Calculated properties

matlockite-type PbFBr by LDA+SOC (remark: doubtful: it includes the strain energy of another functional's geometry) => ΔHf -1.85 eV per atom
Nb2Mn (No. 140) by HSE06 hybrid DFT => softest optical mode frequency at q = 0 (negative if unstable) 65.15 cm-1
La2AlSi2 (No. 71) by HSE06 hybrid DFT => DOS within ~0.2 eV of EF 0.521 states/eV per atom
AgCu2I4 (No. 111) by DFT (PBEsol) => atomic volume 30.7 Å³ per atom